{"formula": "gas-phase reaction Mo(OtBu)6 + NH3 → Mo(NH2)(OtBu)5 + tBuOH", "xc": "PBE0-D3(BJ)", "remark": "not checked against measurements; the barrier from the reactants' complex may be much higher", "activation enthalpy at 298 K (one step, from separated reactants) [kJ/mol]": 188.0, "activation entropy at 298 K and 1 bar (one step, from separated reactants) [J/(mol K)]": -197}